Relaxed structures from a DFT study of Si in place of Hf at the 180° domain wall on (010) in polar orthorhombic (Pca21) HfO2

They can include metastable forms and reference structures, such as a clean host or a free molecule. Learned potentials proposed many of the starting structures, and made any amorphous part.

The defect with the wall at one place (Hf71O144Si), relaxed in r2SCAN+rVV10:
216
Lattice="5.013 5.2835 0 -5.013 5.2835 0 -0.0003 0.0006 45.7953" pbc="T T T"
O 1.271 3.781 -0.003
O -1.235 4.167 -0.003
O 3.778 4.167 -0.003
O 1.271 9.065 -0.003
Hf 0.087 2.558 1.22
Hf -2.42 5.389 1.222
Hf 2.593 5.389 1.222
Hf 0.087 7.841 1.221
O 1.786 1.913 2.265
O -0.72 6.032 2.265
O 4.293 6.031 2.265
O 1.786 7.196 2.265
O -0.775 3.417 2.847
O -3.281 4.526 2.847
O 1.732 4.526 2.847
O -0.775 8.701 2.846
Hf -2.493 2.8 3.908
Hf 2.52 2.8 3.908
Hf 0.013 5.141 3.908
Hf 0.013 10.425 3.908
O -1.232 1.457 4.933
O -3.738 6.483 4.933
O 1.275 6.483 4.933
O -1.232 6.74 4.933
O 1.277 3.846 5.278
O -1.229 4.094 5.278
O 3.784 4.094 5.278
O 1.277 9.129 5.278
Hf 0.022 2.487 6.292
Hf -2.485 5.451 6.293
Hf 2.528 5.451 6.293
Hf 0.022 7.771 6.292
O 1.808 1.934 7.306
O -0.698 6.003 7.306
O 4.315 6.003 7.306
O 1.808 7.217 7.306
O -0.698 3.358 7.988
O -3.204 4.578 7.988
O 1.809 4.578 7.988
O -0.698 8.641 7.988
Hf -2.489 2.809 8.991
Hf 2.523 2.809 8.991
Hf 0.016 5.126 8.991
Hf 0.016 10.409 8.991
O -1.245 1.448 10.017
O -3.751 6.485 10.017
O 1.262 6.485 10.017
O -1.245 6.731 10.017
O 1.27 3.835 10.361
O -1.237 4.097 10.361
O 3.776 4.097 10.361
O 1.27 9.119 10.361
Hf -0.001 2.495 11.376
Hf -2.508 5.436 11.376
Hf 2.505 5.436 11.376
Hf -0.001 7.779 11.376
O 1.707 1.872 12.45
O -0.799 6.058 12.45
O 4.214 6.057 12.45
O 1.707 7.155 12.45
O -0.741 3.381 13.027
O -3.246 4.548 13.028
O 1.767 4.548 13.028
O -0.74 8.664 13.028
Hf -2.442 2.74 14.062
Hf 2.572 2.74 14.062
Hf 0.064 5.185 14.061
Hf 0.064 10.469 14.062
O -1.288 1.514 15.306
O 1.234 3.703 15.3
O -1.272 4.22 15.301
O 3.741 4.221 15.302
O -3.795 6.409 15.309
O 1.218 6.41 15.308
O -1.289 6.797 15.307
O 1.234 8.986 15.301
Hf -0.108 2.736 16.53
Hf -2.615 5.184 16.53
Hf 2.397 5.185 16.53
Hf -0.108 8.02 16.532
O -1.812 3.375 17.574
O 3.201 3.376 17.576
O 0.694 4.543 17.573
O 0.696 9.826 17.577
O 0.741 1.87 18.158
O -1.765 6.046 18.157
O 3.248 6.047 18.158
O 0.741 7.154 18.158
Hf -0.05 0.146 19.219
Hf -0.05 5.428 19.217
Hf -2.557 7.771 19.217
Hf 2.457 7.773 19.218
O 1.191 3.827 20.239
O -1.317 4.087 20.241
O 3.698 4.088 20.245
O 1.188 9.112 20.247
O -1.319 1.439 20.586
O -3.825 6.473 20.592
O 1.187 6.479 20.588
O -1.318 6.723 20.586
Hf -0.07 2.799 21.606
Hf -2.571 5.112 21.604
Hf 2.436 5.117 21.599
Hf -0.069 8.08 21.6
O -1.865 3.341 22.616
O 3.157 3.354 22.616
O 0.642 4.572 22.6
O 0.661 9.837 22.639
O 0.644 1.925 23.3
O -1.861 5.993 23.288
O 3.149 5.997 23.296
O 0.638 7.213 23.305
Hf -0.084 0.162 24.299
Hf -0.067 5.44 24.301
Hf -2.567 7.752 24.299
Hf 2.412 7.752 24.308
O 1.182 3.84 25.291
O -1.343 4.077 25.298
O 3.687 4.086 25.32
O 1.158 9.097 25.416
O -1.333 1.435 25.665
O 1.188 6.444 25.669
O -3.834 6.464 25.674
O -1.312 6.716 25.653
Hf -0.08 2.802 26.635
Hf -2.597 5.09 26.69
Hf 2.465 5.104 26.694
Hf -0.091 8.046 26.741
O 3.12 3.29 27.646
O -1.831 3.354 27.668
O 0.73 4.484 27.711
O 0.625 9.869 27.925
O -1.711 5.996 28.244
O 0.535 1.818 28.321
O 0.809 7.152 28.308
O 3.358 5.904 28.395
Si -0.118 0.231 29.172
Hf -0.006 5.439 29.331
Hf -2.669 7.603 29.259
Hf 2.552 7.72 29.383
O 4.098 4.339 30.252
O -3.851 6.05 30.293
O 1.39 3.699 30.417
O -1.182 4.139 30.36
O 1.492 8.812 30.638
O 1.24 6.33 30.68
O -1.358 6.79 30.667
O -1.234 1.532 30.767
Hf -2.583 5.103 31.683
Hf 2.652 5.142 31.654
Hf -0.002 8.053 31.712
Hf -0.026 2.904 31.784
O 0.805 4.597 32.74
O -1.743 8.697 32.68
O -1.704 3.457 32.81
O -4.287 4.569 32.755
O 0.826 1.887 33.295
O -1.732 6.047 33.357
O 3.271 6.05 33.388
O 0.761 7.234 33.402
Hf 0.016 0.179 34.407
Hf 0.017 5.461 34.379
Hf -2.465 7.777 34.374
Hf 2.519 7.777 34.426
O 1.272 3.849 35.404
O -1.233 4.107 35.437
O 3.776 4.094 35.399
O 1.271 9.149 35.429
O -3.743 6.518 35.746
O -1.238 1.455 35.785
O 1.264 6.502 35.779
O -1.244 6.746 35.771
Hf 0.016 2.835 36.777
Hf -2.496 5.144 36.777
Hf 2.517 5.129 36.774
Hf 0.009 8.105 36.781
O -1.783 3.377 37.797
O -4.296 4.597 37.786
O 0.728 4.591 37.791
O -1.784 8.654 37.787
O 0.718 1.948 38.473
O -1.789 6.014 38.478
O 3.216 6.01 38.476
O 0.711 7.236 38.481
Hf -0.005 0.181 39.475
Hf -0.002 5.463 39.479
Hf -2.508 7.78 39.478
Hf 2.505 7.781 39.476
O 1.254 3.856 40.502
O -1.251 4.104 40.505
O 3.761 4.101 40.502
O 1.255 9.141 40.502
O -1.26 1.467 40.847
O -3.766 6.493 40.847
O -1.26 6.75 40.849
O 1.246 6.491 40.85
Hf 0.006 2.809 41.862
Hf -2.501 5.149 41.861
Hf 2.513 5.148 41.861
Hf 0.008 8.093 41.861
O -1.707 3.428 42.937
O -4.213 4.528 42.936
O 0.801 4.527 42.937
O -1.706 8.711 42.936
O 0.733 1.918 43.514
O -1.774 6.036 43.515
O 3.24 6.037 43.514
O 0.732 7.202 43.515
Hf -0.075 0.109 44.547
Hf -0.075 5.393 44.547
Hf -2.58 7.843 44.546
Hf 2.432 7.842 44.547
O -1.251 1.59 45.787
O -3.757 6.359 45.786
O 1.256 6.359 45.787
O -1.251 6.874 45.787

The defect with the wall at one place (Hf71O144Si), relaxed in r2SCAN+rVV10:
216
Lattice="5.013 5.2835 0 -5.013 5.2835 0 -0.0003 0.0006 45.7953" pbc="T T T"
O -1.278 1.583 0.013
O 1.243 3.772 0.016
O -1.262 4.159 0.025
O 3.751 4.16 0.026
O -3.786 6.349 0.017
O 1.227 6.349 0.016
O -1.278 6.867 0.013
O 1.243 9.056 0.016
Hf 0.063 2.551 1.243
Hf -2.441 5.386 1.245
Hf 2.572 5.387 1.244
Hf 0.062 7.835 1.242
O 1.768 1.913 2.288
O -0.739 6.029 2.287
O 4.272 6.03 2.291
O 1.767 7.197 2.287
O -0.786 3.417 2.871
O -3.292 4.524 2.871
O 1.72 4.525 2.871
O -0.786 8.701 2.872
Hf -2.501 2.798 3.93
Hf 2.512 2.8 3.93
Hf 0.005 5.143 3.931
Hf 0.005 10.424 3.932
O -1.233 1.459 4.96
O -3.743 6.483 4.958
O 1.272 6.484 4.955
O -1.235 6.743 4.953
O 1.273 3.847 5.299
O -1.232 4.092 5.301
O 3.781 4.097 5.306
O 1.274 9.131 5.299
Hf 0.025 2.49 6.313
Hf -2.481 5.454 6.313
Hf 2.526 5.458 6.318
Hf 0.025 7.771 6.319
O 1.811 1.932 7.329
O -0.687 5.997 7.313
O 1.82 7.229 7.33
O 4.307 6.016 7.352
O -0.683 3.357 8.018
O -3.193 4.573 8.009
O 1.816 4.576 8.002
O -0.689 8.645 8.014
Hf -2.457 2.817 9.021
Hf 2.523 2.818 9.012
Hf 0.022 5.13 9.014
Hf 0.039 10.408 9.012
O -3.732 6.483 10.034
O 1.298 6.492 10.011
O -1.227 6.729 10.004
O -1.203 1.472 10.129
O 1.267 3.854 10.366
O -1.233 4.125 10.383
O 3.789 4.106 10.386
O 1.288 9.135 10.378
Hf 0.035 7.767 11.348
Hf -2.51 5.465 11.408
Hf 2.552 5.479 11.403
Hf 0.046 2.523 11.454
O 1.847 1.994 12.36
O -0.775 6.085 12.425
O 1.786 7.214 12.382
O 4.343 5.984 12.639
O -0.853 3.416 13.021
O 1.667 4.573 12.958
O -0.581 8.751 13.033
O -3.403 4.664 13.11
Si 0.073 10.339 13.885
Hf 2.625 2.965 13.973
Hf -0.039 5.13 14.045
Hf -2.595 2.847 14.098
O 0.871 0.945 14.966
O 3.808 4.517 15.007
O 1.138 6.427 15.075
O -1.434 6.868 15.131
O -1.536 1.755 15.353
O 1.315 3.776 15.381
O -1.284 4.238 15.394
O 1.191 9.034 15.483
Hf -0.042 2.513 16.426
Hf -2.697 5.424 16.368
Hf 2.539 5.464 16.398
Hf -0.018 7.662 16.498
O 1.698 1.869 17.394
O -0.85 5.969 17.454
O 4.244 5.997 17.469
O 1.66 7.109 17.525
O -0.87 8.679 18.009
O -0.805 3.332 18.116
O -3.315 4.516 18.103
O 1.688 4.519 18.07
Hf -2.564 2.789 19.14
Hf 2.42 2.789 19.088
Hf -0.061 5.105 19.093
Hf -0.06 10.387 19.122
O -1.316 1.417 20.143
O -3.821 6.472 20.113
O -1.317 6.716 20.118
O 1.188 6.458 20.151
O 1.199 3.82 20.485
O 3.698 4.048 20.46
O -1.308 4.064 20.493
O 1.193 9.111 20.499
Hf -0.055 2.461 21.494
Hf -2.562 5.436 21.488
Hf 2.451 5.421 21.491
Hf -0.061 7.731 21.491
O 1.739 1.911 22.501
O -0.773 5.974 22.505
O 4.251 5.969 22.501
O 1.738 7.189 22.511
O -0.756 3.329 23.195
O -3.26 4.556 23.19
O 1.745 4.552 23.192
O -0.763 8.617 23.187
Hf -2.55 2.784 24.19
Hf 2.463 2.785 24.191
Hf -0.044 5.102 24.193
Hf -0.041 10.384 24.189
O -1.3 1.424 25.216
O -3.806 6.463 25.215
O 1.206 6.461 25.219
O -1.299 6.708 25.216
O 1.215 3.814 25.563
O -1.291 4.074 25.564
O 3.721 4.072 25.561
O 1.215 9.097 25.561
Hf -0.052 2.472 26.575
Hf -2.558 5.417 26.574
Hf 2.456 5.415 26.574
Hf -0.051 7.756 26.576
O 1.662 1.852 27.65
O 4.168 6.036 27.649
O -0.846 6.037 27.651
O 1.662 7.135 27.651
O -0.777 3.36 28.23
O -3.285 4.525 28.226
O 1.729 4.526 28.227
O -0.778 8.645 28.229
Hf -2.479 2.722 29.262
Hf 2.534 2.722 29.262
Hf 0.032 5.172 29.259
Hf 0.032 10.455 29.259
O -1.317 1.502 30.512
O 1.207 3.694 30.503
O -1.301 4.209 30.499
O 3.712 4.208 30.499
O -3.821 6.4 30.499
O 1.192 6.4 30.5
O -1.317 6.786 30.512
O 1.207 8.977 30.502
Hf -0.133 2.729 31.731
Hf -2.636 5.182 31.728
Hf 2.377 5.181 31.729
Hf -0.133 8.012 31.731
O -1.83 3.376 32.775
O 3.183 3.376 32.775
O 0.675 4.541 32.772
O 0.675 9.825 32.772
O 0.731 1.87 33.355
O -1.777 6.045 33.356
O 3.236 6.045 33.356
O 0.73 7.154 33.356
Hf -0.058 0.145 34.416
Hf -0.058 5.429 34.416
Hf -2.565 7.769 34.417
Hf 2.449 7.769 34.417
O 1.187 3.83 35.441
O -1.319 4.087 35.442
O 3.694 4.087 35.442
O 1.187 9.113 35.441
O -1.321 1.44 35.787
O -3.828 6.476 35.786
O 1.185 6.476 35.786
O -1.322 6.724 35.787
Hf -0.066 2.799 36.801
Hf -2.572 5.119 36.801
Hf 2.441 5.119 36.801
Hf -0.066 8.082 36.801
O -1.853 3.352 37.815
O 3.16 3.352 37.815
O 0.654 4.566 37.814
O 0.654 9.85 37.814
O 0.653 1.928 38.497
O -1.853 5.991 38.497
O 3.16 5.991 38.497
O 0.653 7.211 38.497
Hf -0.061 0.16 39.499
Hf -0.061 5.443 39.499
Hf -2.568 7.76 39.5
Hf 2.445 7.76 39.5
O 1.2 3.838 40.526
O -1.306 4.083 40.526
O 3.706 4.084 40.526
O 1.2 9.121 40.526
O -1.314 1.45 40.87
O -3.821 6.471 40.87
O 1.192 6.471 40.87
O -1.314 6.733 40.87
Hf -0.043 2.79 41.884
Hf -2.549 5.133 41.885
Hf 2.464 5.133 41.885
Hf -0.043 8.073 41.884
O -1.751 3.412 42.958
O -4.258 4.51 42.958
O 0.755 4.51 42.959
O -1.751 8.696 42.959
O 0.696 1.902 43.536
O -1.812 6.019 43.537
O 3.202 6.019 43.538
O 0.696 7.186 43.535
Hf 2.396 2.544 44.569
Hf -0.107 5.383 44.571
Hf 4.906 5.382 44.571
Hf 2.396 7.827 44.569

The defect with the wall at one place (Hf71O144Si), relaxed in r2SCAN+rVV10:
216
Lattice="5.013 5.2835 0 -5.013 5.2835 0 -0.0003 0.0006 45.7953" pbc="T T T"
O -1.265 1.584 -0.001
O 1.257 3.775 0.007
O -1.265 6.867 -0.001
O 1.258 9.059 0.007
Hf 0.076 2.548 1.227
Hf -2.436 5.379 1.225
Hf 2.578 5.379 1.225
Hf 0.076 7.831 1.227
O 1.772 1.9 2.27
O -0.733 6.018 2.268
O 4.28 6.018 2.268
O 1.773 7.184 2.27
O -0.789 3.405 2.851
O -3.294 4.514 2.851
O 1.719 4.514 2.851
O -0.789 8.689 2.851
Hf -2.507 2.789 3.914
Hf 2.506 2.789 3.914
Hf 0 5.13 3.912
Hf 0 10.413 3.912
O -1.245 1.445 4.937
O -3.752 6.471 4.937
O 1.261 6.471 4.937
O -1.245 6.729 4.937
O 1.263 3.834 5.282
O -1.243 4.082 5.282
O 3.77 4.082 5.282
O 1.263 9.118 5.283
Hf 0.008 2.475 6.297
Hf -2.499 5.439 6.298
Hf 2.514 5.439 6.298
Hf 0.008 7.759 6.297
O 1.794 1.922 7.311
O -0.712 5.991 7.31
O 4.301 5.991 7.31
O 1.795 7.206 7.31
O -0.712 3.346 7.993
O -3.218 4.566 7.993
O 1.795 4.566 7.993
O -0.712 8.629 7.993
Hf -2.504 2.797 8.996
Hf 2.51 2.796 8.996
Hf 0.002 5.113 8.995
Hf 0.003 10.397 8.995
O -1.258 1.436 10.021
O -3.765 6.472 10.022
O 1.248 6.473 10.02
O -1.259 6.718 10.022
O 1.255 3.823 10.366
O -1.251 4.085 10.366
O 3.762 4.085 10.366
O 1.256 9.107 10.367
Hf -0.016 2.483 11.382
Hf -2.523 5.423 11.381
Hf 2.491 5.425 11.379
Hf -0.015 7.766 11.381
O 1.692 1.857 12.456
O -0.813 6.044 12.453
O 4.201 6.043 12.453
O 1.695 7.143 12.453
O -0.756 3.365 13.034
O -3.26 4.533 13.035
O 1.752 4.532 13.028
O -0.753 8.651 13.034
Hf -2.462 2.729 14.072
Hf 2.556 2.73 14.066
Hf 0.051 5.17 14.062
Hf 0.053 10.459 14.066
O -1.302 1.509 15.316
O 1.223 3.693 15.304
O -1.287 4.213 15.305
O 3.729 4.215 15.308
O -3.807 6.396 15.312
O 1.209 6.403 15.296
O -1.301 6.792 15.313
O 1.217 8.978 15.316
Hf -0.122 2.734 16.542
Hf -2.623 5.18 16.538
Hf 2.387 5.189 16.53
Hf -0.129 8.011 16.537
O -1.812 3.381 17.593
O 3.206 3.397 17.592
O 0.69 4.544 17.567
O 0.715 9.801 17.622
O -1.759 6.065 18.136
O 0.743 1.864 18.154
O 3.246 6.065 18.151
O 0.736 7.15 18.157
Hf -0.077 0.147 19.217
Hf -0.058 5.423 19.217
Hf -2.559 7.773 19.217
Hf 2.419 7.778 19.227
O 1.175 3.819 20.228
O -1.351 4.107 20.24
O 3.682 4.114 20.262
O 1.154 9.076 20.36
O -1.336 1.458 20.575
O -3.835 6.449 20.584
O 1.188 6.429 20.576
O -1.312 6.737 20.558
Hf -0.084 2.8 21.568
Hf -2.606 5.096 21.625
Hf 2.46 5.117 21.629
Hf -0.099 8.038 21.672
O 3.127 3.302 22.583
O -1.822 3.363 22.609
O 0.736 4.482 22.647
O 0.634 9.862 22.865
O 0.555 1.814 23.239
O -1.697 6.011 23.163
O 0.826 7.144 23.225
O 3.374 5.915 23.321
Si -0.111 0.226 24.102
Hf -2.666 7.612 24.189
Hf -0.005 5.439 24.261
Hf 2.552 7.725 24.316
O 4.096 4.344 25.184
O -3.852 6.056 25.223
O 1.388 3.703 25.349
O -1.184 4.147 25.294
O 1.239 6.334 25.608
O -1.358 6.796 25.596
O 1.49 8.816 25.57
O -1.238 1.54 25.704
Hf -2.585 5.108 26.616
Hf 2.651 5.149 26.587
Hf -0.004 8.059 26.644
Hf -0.028 2.911 26.716
O -1.745 8.702 27.611
O -1.706 3.464 27.743
O -4.29 4.576 27.685
O 0.804 4.604 27.672
O 0.824 1.893 28.228
O -1.733 6.053 28.288
O 3.269 6.055 28.322
O 0.76 7.24 28.334
Hf 0.016 0.184 29.34
Hf 0.017 5.467 29.312
Hf -2.465 7.782 29.306
Hf 2.52 7.782 29.358
O 1.271 3.856 30.334
O 3.776 4.097 30.329
O -1.233 4.111 30.367
O 1.27 9.156 30.358
O -1.238 1.458 30.718
O -3.743 6.526 30.679
O 1.264 6.509 30.712
O -1.244 6.749 30.704
Hf 0.015 2.841 31.709
Hf -2.497 5.148 31.708
Hf 2.516 5.132 31.705
Hf 0.009 8.112 31.712
O -1.793 3.376 32.721
O -4.306 4.608 32.711
O 0.719 4.602 32.716
O -1.793 8.653 32.712
O 0.714 1.957 33.41
O -1.793 6.014 33.414
O 3.212 6.01 33.413
O 0.707 7.245 33.417
Hf 0.002 0.191 34.409
Hf 0.006 5.473 34.413
Hf -2.501 7.779 34.411
Hf 2.512 7.78 34.409
O 1.258 3.877 35.414
O -1.248 4.092 35.417
O 3.764 4.09 35.414
O 1.258 9.162 35.413
O -1.253 1.449 35.788
O -3.759 6.519 35.787
O 1.253 6.518 35.791
O -1.253 6.732 35.79
Hf 0.001 2.83 36.782
Hf -2.507 5.136 36.781
Hf 2.507 5.135 36.781
Hf 0.002 8.114 36.782
O -1.802 3.369 37.792
O -4.308 4.595 37.791
O 0.706 4.594 37.792
O -1.801 8.653 37.791
O 0.694 1.954 38.486
O -1.813 6.008 38.487
O 3.201 6.008 38.486
O 0.693 7.238 38.487
Hf -0.017 0.181 39.483
Hf -0.017 5.465 39.483
Hf -2.523 7.78 39.482
Hf 2.49 7.78 39.482
O 1.241 3.858 40.507
O -1.265 4.101 40.506
O 3.748 4.101 40.506
O 1.241 9.142 40.507
O -1.274 1.466 40.854
O -3.78 6.493 40.854
O 1.233 6.493 40.854
O -1.274 6.75 40.854
Hf -0.007 2.808 41.867
Hf -2.514 5.147 41.865
Hf 2.499 5.147 41.865
Hf -0.007 8.092 41.867
O -1.721 3.428 42.941
O -4.227 4.528 42.94
O 0.786 4.528 42.94
O -1.721 8.712 42.941
O 0.718 1.92 43.521
O -1.787 6.037 43.518
O 3.226 6.037 43.518
O 0.718 7.203 43.521
Hf -0.091 0.107 44.55
Hf 2.421 2.557 44.553
Hf -0.091 5.391 44.55
Hf 2.421 7.841 44.553
O -1.251 4.162 45.79
O 3.762 4.162 45.789
O -3.77 6.353 45.789
O 1.243 6.353 45.789

The defect with the wall at one place (Hf71O144Si), relaxed in r2SCAN+rVV10:
216
Lattice="5.013 5.2835 0 -5.013 5.2835 0 -0.0003 0.0006 45.7953" pbc="T T T"
O -1.282 1.612 0.038
O -1.282 6.896 0.038
O 1.266 3.725 0.153
O 1.266 9.008 0.153
Hf -2.462 5.299 1.207
Hf 2.551 5.3 1.207
Hf 0.132 2.43 1.294
Hf 0.132 7.714 1.294
O -0.704 5.87 2.243
O 4.309 5.87 2.243
O -3.225 7.035 2.312
O 1.788 7.035 2.312
O -0.779 3.284 2.87
O -3.269 4.391 2.867
O 1.743 4.391 2.867
O -0.779 8.568 2.87
Hf -2.493 2.69 3.948
Hf 2.52 2.69 3.948
Hf 0.019 5.022 3.915
Hf 0.019 10.306 3.915
O -1.222 1.331 4.936
O -3.733 6.365 4.949
O 1.28 6.365 4.949
O -1.223 6.615 4.936
O 1.275 3.733 5.301
O -1.228 3.968 5.29
O 1.275 9.016 5.301
O -1.228 9.252 5.29
Hf 0.028 2.36 6.311
Hf -2.478 5.332 6.311
Hf 2.535 5.332 6.311
Hf 0.028 7.644 6.311
O -0.678 5.874 7.309
O 4.335 5.874 7.309
O -3.183 7.106 7.309
O 1.83 7.106 7.309
O -0.684 3.233 8.006
O -3.189 4.461 8.007
O 1.824 4.462 8.007
O -0.684 8.517 8.005
Hf -2.486 2.693 9.011
Hf 2.527 2.693 9.011
Hf 0.02 4.999 9.01
Hf 0.02 10.282 9.01
O -1.232 1.309 10.005
O -3.739 6.381 10.005
O 1.275 6.381 10.005
O -1.232 6.593 10.004
O 1.272 3.74 10.38
O -1.233 3.95 10.381
O 1.273 9.023 10.381
O -1.233 9.235 10.381
Hf 0.021 2.354 11.377
Hf -2.486 5.333 11.379
Hf 2.526 5.333 11.378
Hf 0.02 7.638 11.379
O -0.68 5.867 12.375
O 4.329 5.871 12.381
O -3.188 7.101 12.375
O 1.823 7.1 12.38
O -0.681 3.227 13.079
O -3.184 4.459 13.079
O 1.828 4.459 13.076
O -0.682 8.508 13.078
Hf -2.479 2.683 14.079
Hf 2.529 2.684 14.079
Hf 0.023 4.993 14.076
Hf 0.021 10.278 14.079
O -1.23 1.318 15.099
O -3.744 6.368 15.075
O 1.275 6.366 15.088
O -1.232 6.589 15.08
O 1.271 3.721 15.434
O 1.274 9 15.438
O -1.227 3.956 15.455
O -1.231 9.242 15.451
Hf -2.495 5.322 16.439
Hf 2.514 5.321 16.45
Hf 0.017 2.377 16.473
Hf 0.021 7.637 16.458
O -0.756 5.89 17.487
O 4.253 5.912 17.511
O -3.233 7.05 17.46
O 1.758 7.035 17.526
O -3.211 4.358 18.088
O 1.774 4.399 18.082
O -0.703 8.498 18.122
O -0.694 3.201 18.181
Hf 0.088 5.078 19.134
Hf -2.483 7.944 19.149
Hf 0.109 10.289 19.071
Hf -2.458 2.656 19.198
O -3.682 6.286 20.078
O 1.311 6.311 20.248
O 1.256 3.683 20.443
O -1.28 4.227 20.415
O 3.754 4.207 20.366
O -1.231 6.798 20.362
O 1.27 8.942 20.539
O -1.285 1.523 20.552
Hf -2.67 5.306 21.634
Hf 2.513 5.255 21.649
Hf -0.127 2.769 21.657
Hf -0.114 7.894 21.671
O 1.32 1.689 22.56
O -1.577 8.835 22.707
O -1.55 3.612 22.859
O 1.037 4.305 22.873
O -1.302 6.285 22.946
O 1.273 6.921 22.904
O -4.163 4.433 23.02
O 3.834 6.178 23.257
Hf 2.374 2.525 24.07
Si 4.958 5.278 24.138
Hf -0.007 5.37 24.189
Hf 2.534 7.807 24.316
O -3.958 6.17 25.046
O 3.989 4.384 25.2
O 1.329 3.684 25.411
O -1.238 4.289 25.377
O 1.153 6.379 25.499
O -1.468 6.911 25.551
O 1.41 8.884 25.568
O -1.397 1.661 25.821
Hf -2.673 5.245 26.596
Hf 2.538 5.25 26.632
Hf -0.105 8.113 26.648
Hf -0.135 3.007 26.747
O 3.216 3.533 27.636
O -4.388 4.704 27.643
O 0.739 4.717 27.683
O -1.801 3.618 27.783
O 0.758 1.989 28.229
O -1.784 6.185 28.25
O 0.711 7.333 28.313
O 3.183 6.152 28.355
Hf -0.058 0.276 29.337
Hf 2.472 2.606 29.315
Hf -0.063 5.571 29.323
Hf 2.45 7.889 29.37
O 1.193 3.96 30.333
O 3.7 4.202 30.338
O 1.189 9.258 30.348
O -1.308 4.224 30.38
O 1.201 1.34 30.674
O -1.304 1.563 30.726
O 1.187 6.614 30.713
O -1.315 6.855 30.692
Hf -0.056 2.944 31.717
Hf 2.445 5.239 31.712
Hf -2.573 5.253 31.718
Hf -0.065 8.215 31.718
O -1.865 3.477 32.721
O 3.148 3.471 32.711
O -4.376 4.709 32.708
O 0.651 4.705 32.717
O 0.653 2.057 33.407
O -1.853 6.119 33.409
O 3.148 6.112 33.413
O 0.643 7.348 33.417
Hf -0.059 0.293 34.415
Hf 2.451 2.598 34.417
Hf -0.055 5.576 34.418
Hf 2.45 7.882 34.415
O 1.196 3.979 35.41
O -1.31 4.194 35.412
O 3.702 4.191 35.409
O 1.195 9.265 35.409
O 1.198 1.339 35.784
O -1.308 1.55 35.785
O 1.197 6.621 35.789
O -1.31 6.833 35.786
Hf -0.057 2.933 36.785
Hf -2.564 5.238 36.783
Hf 2.45 5.237 36.784
Hf -0.056 8.216 36.784
O -1.861 3.469 37.784
O 3.153 3.469 37.784
O -4.366 4.698 37.785
O 0.648 4.698 37.786
O 0.644 2.056 38.482
O -1.864 6.109 38.482
O 3.149 6.11 38.482
O 0.643 7.341 38.483
Hf -0.063 0.287 39.483
Hf 2.443 2.599 39.484
Hf -0.063 5.571 39.483
Hf 2.443 7.882 39.484
O 1.192 3.963 40.501
O -1.312 4.198 40.49
O 3.701 4.199 40.489
O 1.192 9.246 40.5
O -1.313 1.566 40.842
O -1.313 6.849 40.842
O 1.189 1.317 40.854
O 1.189 6.6 40.855
Hf -2.555 5.241 41.847
Hf 2.458 5.241 41.846
Hf -0.054 2.908 41.879
Hf -0.054 8.192 41.879
O -1.78 3.538 42.922
O 3.233 3.538 42.922
O -4.271 4.648 42.92
O 0.742 4.647 42.92
O 0.672 2.061 43.548
O -1.82 6.179 43.48
O 3.193 6.179 43.48
O 0.672 7.344 43.548
Hf -0.164 0.217 44.502
Hf -0.164 5.501 44.502
Hf 2.429 2.632 44.587
Hf 2.429 7.916 44.587
O -1.306 4.208 45.635
O 3.707 4.208 45.635
O -3.761 6.321 45.754
O 1.252 6.321 45.754
